r²SCAN+rVV10 gives SrHgNpBr6 (P312) a principal component of the electric field gradient at the strontium site of 1.55 ×10²¹ V/m², a strontium electric field gradient (EFG) asymmetry parameter of 0.00, a magnitude of e²qQ/h at the Sr site of 11.4 MHz, a highest-frequency Sr NQR line of 1.91 MHz, a principal component of the electric field gradient at the bromine site of 9.35 ×10²¹ V/m² and a bromine electric field gradient (EFG) asymmetry parameter of 0.75. r2SCAN meta-GGA predicts that tetragonal YScMg14 (P4/mmm, tetragonal) has a principal component of the electric field gradient at the yttrium site of 0.65 ×10²¹ V/m², an yttrium electric field gradient (EFG) asymmetry parameter of 0.00, a principal component of the electric field gradient at the scandium site of -0.19 ×10²¹ V/m², a scandium electric field gradient (EFG) asymmetry parameter of 0.00, a magnitude of e²qQ/h at the Sc site of 1.01 MHz and a highest-frequency Sc NQR line of 0.216 MHz. r²SCAN+U gives delafossite EuCuO2 a principal component of the electric field gradient at the copper site of -11.2 ×10²¹ V/m², a copper electric field gradient (EFG) asymmetry parameter of 0.00, a magnitude of e²qQ/h at the Cu site of 59.5 MHz, a highest-frequency Cu NQR line of 29.8 MHz, a principal component of the electric field gradient at the oxygen site of 5.08 ×10²¹ V/m² and an oxygen electric field gradient (EFG) asymmetry parameter of 0.00. r2SCAN meta-GGA predicts that Yb4As3 (I-43d) has a principal component of the electric field gradient at the arsenic site of 6.01 ×10²¹ V/m², an arsenic electric field gradient (EFG) asymmetry parameter of 0.03, a magnitude of e²qQ/h at the As site of 45.2 MHz and a highest-frequency As NQR line of 22.6 MHz. r2SCAN meta-GGA gives tetragonal ZrPd4Zn5 (P4/mmm, tetragonal) a principal component of the electric field gradient at the zirconium site of 2.87 ×10²¹ V/m², a zirconium electric field gradient (EFG) asymmetry parameter of 0.00, a magnitude of e²qQ/h at the Zr site of 12.2 MHz and a highest-frequency Zr NQR line of 3.66 MHz. r²SCAN+rVV10 gives monoclinic Cs2TlAcBr6 (P21/c, monoclinic) a principal component of the electric field gradient at the cesium site of -2.46 ×10²¹ V/m², a cesium electric field gradient (EFG) asymmetry parameter of 0.45, a magnitude of e²qQ/h at the Cs site of 0.204 MHz, a highest-frequency Cs NQR line of 0.043 MHz, a principal component of the electric field gradient at the thallium site of 4.08 ×10²¹ V/m² and a thallium electric field gradient (EFG) asymmetry parameter of 0.16. r²SCAN+rVV10 predicts that AgSn3Se4 (Cmmm) has a principal component of the electric field gradient at the silver site of -0.50 ×10²¹ V/m² and a silver electric field gradient (EFG) asymmetry parameter of 0.82. r2SCAN meta-GGA predicts that tetragonal YPtCuAl2 (I4mm, tetragonal) has a principal component of the electric field gradient at the aluminum site of 0.97 ×10²¹ V/m², an aluminum electric field gradient (EFG) asymmetry parameter of 0.47, a magnitude of e²qQ/h at the Al site of 3.42 MHz and a highest-frequency Al NQR line of 0.988 MHz. r2SCAN meta-GGA predicts that trigonal AgCdRhCl6 (P-31c, trigonal) has a principal component of the electric field gradient at the silver site of -1.58 ×10²¹ V/m², a silver electric field gradient (EFG) asymmetry parameter of 0.00, a principal component of the electric field gradient at the cadmium site of 3.18 ×10²¹ V/m², a cadmium electric field gradient (EFG) asymmetry parameter of 0.00, a principal component of the electric field gradient at the rhodium site of -0.105 ×10²¹ V/m² and a rhodium electric field gradient (EFG) asymmetry parameter of 0.00. r²SCAN+rVV10 gives Ba2GeBi2 (P21/c) a principal component of the electric field gradient at the germanium site of 7.43 ×10²¹ V/m², a germanium electric field gradient (EFG) asymmetry parameter of 0.85, a magnitude of e²qQ/h at the Ge site of 35.2 MHz and a highest-frequency Ge NQR line of 5.52 MHz. r²SCAN+rVV10 predicts that C24H20N6O2 (P-1) has a principal component of the electric field gradient at the oxygen site of 14.9 ×10²¹ V/m², an oxygen electric field gradient (EFG) asymmetry parameter of 0.73, a magnitude of e²qQ/h at the O site of 9.24 MHz and a highest-frequency O NQR line of 2.55 MHz. r²SCAN+U gives Pb5MnSb2O11 (Cmcm) a principal component of the electric field gradient at the manganese site of -4.46 ×10²¹ V/m², a manganese electric field gradient (EFG) asymmetry parameter of 0.62, a magnitude of e²qQ/h at the Mn site of 35.6 MHz, a highest-frequency Mn NQR line of 10.0 MHz, a principal component of the electric field gradient at the antimony site of -2.87 ×10²¹ V/m² and an antimony electric field gradient (EFG) asymmetry parameter of 0.50. r2SCAN meta-GGA predicts that tetragonal ScZrRuCu (P4mm, tetragonal) has a principal component of the electric field gradient at the copper site of 0.43 ×10²¹ V/m², a copper electric field gradient (EFG) asymmetry parameter of 0.00, a magnitude of e²qQ/h at the Cu site of 2.29 MHz and a highest-frequency Cu NQR line of 1.14 MHz. r2SCAN meta-GGA predicts that Fe2MnAl (P4/mmm) has a principal component of the electric field gradient at the iron site of -3.87 ×10²¹ V/m², an iron electric field gradient (EFG) asymmetry parameter of 0.53, a principal component of the electric field gradient at the manganese site of -5.96 ×10²¹ V/m², a manganese electric field gradient (EFG) asymmetry parameter of 0.00, a magnitude of e²qQ/h at the Mn site of 47.5 MHz and a highest-frequency Mn NQR line of 14.3 MHz. r²SCAN+rVV10 gives orthorhombic Cs2HgZrSe4 (Fddd, orthorhombic) a principal component of the electric field gradient at the cesium site of 3.87 ×10²¹ V/m², a cesium electric field gradient (EFG) asymmetry parameter of 0.17, a magnitude of e²qQ/h at the Cs site of 0.321 MHz, a highest-frequency Cs NQR line of 0.069 MHz, a principal component of the electric field gradient at the zirconium site of -2.08 ×10²¹ V/m² and a zirconium electric field gradient (EFG) asymmetry parameter of 0.41. r2SCAN meta-GGA gives rhombohedral Sr2YBiO6 (R-3, rhombohedral) a principal component of the electric field gradient at the strontium site of 7.07 ×10²¹ V/m², a strontium electric field gradient (EFG) asymmetry parameter of 0.00, a magnitude of e²qQ/h at the Sr site of 52.1 MHz, a highest-frequency Sr NQR line of 8.69 MHz, a principal component of the electric field gradient at the yttrium site of 3.93 ×10²¹ V/m² and an yttrium electric field gradient (EFG) asymmetry parameter of 0.00.